* tetragonal ordered HgS0.75Se0.25 (I4/mmm, No. 139), fixed Cd4S3Se cell: DFT-PBEsol calculated band gap 0.00 eV
* orthorhombic Au1 Cs1 S1 (Cmcm, No. 63): DFT-HSE06 calculated band gap 2.66 eV
* cubic Ag1 Sc1 Zn2 (F-43m, No. 216): HISS calculated band gap 0.00 eV
* orthorhombic Al1 B1 N2 (Pmc2_1, No. 26), -1.2% isotropic strain within the (100) plane: GLLB-SC calculated band gap 7.10 eV
* trigonal Nb1 S1 Se1 (P3m1, No. 156): HSE06+D3(BJ) calculated band gap 0.00 eV
* tetragonal Co1 P1 (I4_1md, No. 109): PBEsol+SOC calculated band gap 0.00 eV
* α-quartz SiO2 (P3_221, No. 154): DFT-PBEsol calculated band gap 5.70 eV [measured: band gap 9.0 eV (quartz, approximate)]
* rhombohedral S3 V2 (R-3c, No. 167), 4 GPa: DFT-r2SCAN calculated band gap 0.00 eV
* CaCdOSe (P63mc): DFT-PBEsol calculated band gap 1.08 eV
* rhombohedral Ga1 O4 Sc1 Zn1 (R3m, No. 160), +1.5% isotropic strain within the (0001) plane: HISS calculated band gap 5.17 eV
* Rb2ZnSiTe4 (I-42m): PBE0 calculated band gap 2.61 eV
* trigonal La1 Mn1 O6 Sb1 (P312, No. 149): DFT-HSE06 calculated band gap 4.09 eV
* PbHg4SeTe4 (R3m): DFT-HSE06 calculated band gap 0.31 eV
* orthorhombic Ag2 Al1 Cu1 (Pmmm, No. 47): TM calculated band gap 0.00 eV
* rhombohedral ordered In0.2Ga0.8P0.4As0.6 (R3m, No. 160), 3 GPa: DFT-HSE06 calculated band gap 1.66 eV
* orthorhombic ordered HfTa0.5Nb0.5Ge (Immm, No. 71), under +4.5% shear between [001] and [010]: DFT-HSE06 calculated band gap 0.00 eV
* hexagonal Ag2 Au1 Pt1 (P-6m2, No. 187): SOGGA calculated band gap 0.00 eV
* Ba2LuPdO6 (Fm-3m): HSEsol calculated band gap 0.00 eV
* L10 FeCo: HISS calculated band gap 0.00 eV [measured: FeCo (phase not stated): band gap 0 eV (metallic, no gap)]
* rhombohedral Br1 F1 K2 (R-3m, No. 166): evGW@r2SCAN calculated band gap 7.85 eV
* GeSb4Se7 (P-3m1): LDA (VWN) calculated band gap 0.00 eV
* orthorhombic ordered LiTa0.5Nb0.5O3 (Amm2, No. 38): revPBE0+SOC calculated band gap 5.86 eV
* tetragonal Cu1 Ga1 Mg1 (I4mm, No. 107): WC calculated band gap 0.00 eV
* hexagonal Ag1 Co3 Mo2 (P-6m2, No. 187), fixed Mo2Co3Ni cell: r2SCAN-L calculated band gap 0.00 eV